Calculated properties

With r²SCAN, we obtain for CuPtSe4 [No. 10] an ε_1 at 633 nm of 5.8 and an imaginary relative permittivity (2nk) at 633 nm of 17.